According to transition-state theory on rev-vdW-DF2//r2SCAN+rVV10, the reaction [C2H3O2]* + HfCp(OMe)3 → OMe* + [C2H3O2]Hf(C5H5)(OMe)2* (HfCp(OMe)3 = (cyclopentadienyl)trimethoxohafnium) at a full inhibitor layer of acetic acid (bound by AcOH + OH* → C2H3O2* + H2O; 6.7 per nm²), less one molecule per cell, on amorphous HfO2 with 6.7 OH/nm² (cell footprint 1.19 nm², gas pressure set to 10 Pa) (remark: not checked against measurements; a higher saddle may lie on the way; an unconfirmed saddle; one patch of a glass that a learned potential made; with estimated vibrations) has a log10(r_net / s⁻¹) per site at 150 °C, competing reactions neglected of -15.4, a log10(r_net / s⁻¹) per site at 250 °C, competing reactions neglected of -13.9 and a log10(r_net / s⁻¹) per site at 350 °C, competing reactions neglected of -12.9.
At the transition-state theory on optB88-vdW//r2SCAN+rVV10 level, the reaction O-[C6H11]* + HfCl4 → O-HfCl3* + [C6H11]Cl at a full inhibitor layer of 3-hexyne (bound by hexyne + H* → C6H11*; 3.1 per nm²) on TiN(111), with a full layer of O in the places of the next N, and H on one O in three (1.62 nm² cell, gas at 10 Pa) (remark: not checked against measurements; from a constrained structure, not a true saddle; the final products' energy is unknown; with estimated vibrations) shows a log10(r_net / s⁻¹) per site at 150 °C, competing reactions neglected of -48.6, a log10(r_net / s⁻¹) per site at 250 °C, competing reactions neglected of -39.6 and a log10(r_net / s⁻¹) per site at 350 °C, competing reactions neglected of -33.5.
At the transition-state theory on rev-vdW-DF2//r2SCAN+rVV10 level, the reaction Cu(hfac)2 → Cu(hfac)* + hfac* (Cu(hfac)2 = bis(hexafluoroacetylacetonato)copper) at a full inhibitor layer of aniline (bound by aniline → C6H6N* + ½ H2; 5.4 per nm²) on Cu(111) (clean surface) (cell footprint 1.48 nm², gas pressure set to 10 Pa) (remark: not checked against measurements; a lower path may exist; an inhibitor lifts off the surface, over an unknown barrier; crowded by its periodic images; from a constrained structure, not a true saddle; includes a rearrangement of the surface; the final products' energy is unknown; the inhibitors move aside, over an unknown barrier; with estimated vibrations) shows a log10(r_net / s⁻¹) per site at 150 °C, competing reactions neglected of -72.0, a log10(r_net / s⁻¹) per site at 250 °C, competing reactions neglected of -58.5 and a log10(r_net / s⁻¹) per site at 350 °C, competing reactions neglected of -49.2.